First-principles data

r2SCAN+D4 gives CH$_{6}$N$_{4}$O$_{4}$ (P2$_{1}$/c) (remark: doubtful) an electron effective mass of 5.67 m0.
AM05 predicts that Lu$_{2}$Ni$_{2}$O$_{7}$ (Fd-3m) has an electron effective mass of 0.88 m0.
DFT (LDA) gives tetragonal SrPbZn2Cl8 (I-4) an electron effective mass of 1.05 m0.
DFT-PBEsol gives ordered ZrPtSn$_{0.25}$Ge$_{0.25}$Si$_{0.5}$ (Pm) (-2.4% [001] uniaxial strain) (remark: doubtful) an electron effective mass of 1.17 m0.
r2SCAN+D3(BJ) predicts that ε-bismuth oxide has an electron effective mass of 0.61 m0.
PBEsol+D3 gives ilmenite-type zinc metastannate (R-3) an electron effective mass of 0.18 m0.
GLLB-SC predicts that SrCaMgPAs (Cmc2$_{1}$) ((100) biaxial strain, ε = +1.2%) has an electron effective mass of 0.39 m0.
DFT-PBEsol predicts that Pb$_{2}$Hf$_{2}$ZrO$_{8}$ (C2/m) (pressure: 5 GPa) (remark: doubtful) has an electron effective mass of 1.07 m0.
DFT (LDA) predicts that CHF$_{3}$ (P6$_{3}$) (pressure: 8 GPa) (remark: doubtful) has an electron effective mass of 4.71 m0.
optB86b-vdW gives TiSi3O8 (P2/m) (+1.5% biaxial strain in the (001) plane) (remark: doubtful) an electron effective mass of 1.15 m0.
AM05 predicts that MgPb$_{4}$SSe$_{4}$ (I4/m) has an electron effective mass of 0.20 m0.
rVV10 gives CaCdC2O6 (R-3) an electron effective mass of 0.78 m0.
revTPSS gives MgHg$_{2}$Se$_{3}$ (Cc) an electron effective mass of 0.05 m0.
HSE06+D3(BJ) predicts that C$_{12}$H$_{16}$Cl$_{4}$N$_{2}$O$_{6}$Pt (P-1) has an electron effective mass of 2.54 m0.
vdW-DF3-opt1 predicts that Ba$_{2}$AlTaO$_{6}$ (barium aluminum tantalate) (Fm-3m) has an electron effective mass of 0.87 m0.
DFT (LDA) predicts that Cd$_{2}$MgSe$_{2}$Te (P3m1) has an electron effective mass of 0.07 m0.
DFT-HSE06 gives Cu$_{2}$HgSiS$_{4}$ (I-42m) (pressure: 8 GPa) an electron effective mass of 0.24 m0.
DFT-HSE06 predicts that ordered Rb$_{0.5}$K$_{0.5}$CO (Cmcm) (ε = +3% along [010], all other strain components zero) has an electron effective mass of 0.63 m0.
WC gives ordered In$_{0.5}$Al$_{0.5}$Se (I-42d) (pressure: 1 GPa) an electron effective mass of 0.32 m0.
DFT (LDA) gives AgGaS$_{2}$ (silver gallium sulfide) (R3m) (in the unit cell of AgAlS$_{2}$) an electron effective mass of 0.28 m0.
DFT-r2SCAN predicts that In5AlP6 (Pm) has an electron effective mass of 0.11 m0.
rVV10 predicts that PdSe$_{2}$Br$_{6}$ (P-1) has an electron effective mass of 1.16 m0.
GLLB-SC gives wurtz-stannite AgCd$_{2}$GaS$_{4}$ ((001) plane strained biaxially by -4.5%, remaining dimensions unchanged) an electron effective mass of 0.18 m0.
TPSS predicts that AsO$_{2}$ (arsenic dioxide) (C2/m) has an electron effective mass of 0.82 m0.